{"compound": "ZrTiSi4", "space_group": "#22", "method": "SevenNet-0 (machine-learned potential)", "volume per atom [Å³ per atom]": 15}
{"compound": "Ga4SeS3", "space_group": "#8", "system": "two-dimensional structure, 1 layer", "method": "r2SCAN+rVV10", "remark": "doubtful: it includes the strain energy of another functional's geometry", "formation energy per atom [eV per atom]": -0.7}
{"compound": "Al4PAs3", "space_group": "#25", "method": "PET-OMAD-S (machine-learned potential)", "volume per atom [Å³ per atom]": 22}
{"compound": "hafnium germanate (HfGeO4)", "space_group": "#88", "system": "(001) surface, 7.8 Å film", "method": "HSE06@PBE", "theoretical energy gap [eV]": 5.6}
{"compound": "2H-cadmium iodide", "system": "two-dimensional structure, 1 layer", "method": "PBEsol+D3(BJ)", "cleaving energy [J/m²]": 0.4}
{"compound": "PtIn2", "space_group": "#225", "system": "substitutional Zn impurity at the In site, 1 in 16", "method": "PBEsol", "average DOS within approximately ±0.4 eV of the Fermi level [states/eV per atom]": 0.406}
{"compound": "PtPdNi2Si2Ge2", "space_group": "#6", "method": "PBEsol", "volume per atom [Å³ per atom]": 14}
{"compound": "RuIrCo", "space_group": "#156", "method": "MACE-MPA-0 (machine-learned potential)", "bulk modulus K [GPa]": 287}